DFT results

C2HgN2Se2 in P21/c; r2SCAN+D3(BJ); ΔH_f: 0.3 eV atom⁻¹
Fe4NbPd in F-43m; r2SCAN; ΔH_f: -0.1 eV atom⁻¹
AgCoS2 in C2/m; PBEsol (remark: doubtful: it relaxed to a cell whose proportions differ from the given one's by over 8%); ΔH_f: -0.4 eV atom⁻¹
Ge2SnV3 in Imm2; PBEsol (remark: doubtful: it relaxed to a cell whose proportions differ from the given one's by over 8%); ΔH_f: 0.2 eV atom⁻¹
half-Heusler RhSbZr; MS0; ΔH_f: -1.2 eV atom⁻¹
CuNi2Zn in C2/m; HSE06 (remark: doubtful); ΔH_f: -0.1 eV atom⁻¹
AgGa5Zr in P4/mmm; r2SCAN; ΔH_f: -0.1 eV atom⁻¹
Ge3Pb3Sn4 in R3m; rev-vdW-DF2; ΔH_f: 0.1 eV atom⁻¹
wurtzite AlP; PET-OMat-S (machine-learned potential); ΔH_f: -0.6 eV atom⁻¹ [experimental value: AlP (F-43m): formation enthalpy = -39.3 kcal/mol, or -0.852 eV/atom (298 K)]
CaSiZn in C2/m; WC; ΔH_f: -0.5 eV atom⁻¹
CdZn2In2O6 in R3m; r2SCAN; ΔH_f: -1.6 eV atom⁻¹
La3YO6 in P3m1; LAK (remark: doubtful: it includes the strain energy of another functional's geometry); ΔH_f: -3.8 eV atom⁻¹